DFT results

Formula & Symmetry & System & Method & Remark & Result \\
\hline
ScGaN2 & R3m & - & HSE06 & - & calculated band gap 3.3 eV \\
GeSc$_{2}$Te$_{4}$ & R$\bar{3}$m, No. 166 & under biaxial strain of +1.5% in the (0001) plane, other dimensions fixed & r²SCAN+rVV10 & - & strain energy E$_{s}$ 3.967 meV per atom; average in-plane normal stress (+ tensile, − compressive) 1.408 GPa \\
KLi4NBr2 & R-3m & - & PBEsol & - & average electron effective mass 0.35 m_0 \\
Mo$_{5}$CuAl$_{2}$ & P$\bar{4}$m2, No. 115 & - & PBEsol & - & compression modulus 213 GPa \\
Ag$_{2}$In$_{2}$Se$_{3}$S & Pm, No. 6 & - & PBEsol & - & formation energy -0.3 eV/atom \\
GeBi$_{4}$Te$_{7}$ & P$\bar{3}$m1, No. 164 & applied [1$\bar{1}$00]–[0001] shear of +3% & r²SCAN+rVV10 & - & strain energy E$_{s}$ 2.319 meV per atom; shear stress σ$_{s}$ 0.760 GPa \\
Zr$_{4}$V$_{3}$CrGe$_{4}$ & C2/m, No. 12 & at 10 gigapascals & r2SCAN & without LO-TO splitting & top zone-centre optical mode 337 cm-1 \\
YNi4Ge & Cmmm & - & r2SCAN & - & cell volume per atom 14 Å3/atom \\
Al$_{4}$PAs$_{3}$ & R3m, No. 160 & at 2 gigapascals & GW (G0W0 from r²SCAN) & - & calculated band gap 2.1 eV \\
LaAlCO & R$\bar{3}$m, No. 166 & - & r2SCAN & - & formation energy -1.6 eV/atom \\
Sc2NiGa & P4/mmm & - & r2SCAN & - & density of states N(E) averaged over approximately E$_{F}$ ± 0.2 eV 0.579 states/eV per atom; average Fermi velocity 4.094 10⁵ m/s; isotropically averaged Drude plasma energy 4.170 eV; bare in-plane plasma frequency ω$_{p}$,ab 4.519 eV; product of resistivity and electron mean free path, averaged over directions 13.62 10⁻¹⁶ Ω m²; in-plane ρ$_{0}$ × λ (⊥ c) 11.85 10⁻¹⁶ Ω m² \\
Li$_{2}$BiAsO$_{6}$ & C2, No. 5 & - & SCAN & doubtful: it includes the strain energy of another functional's geometry & formation energy -1.5 eV/atom \\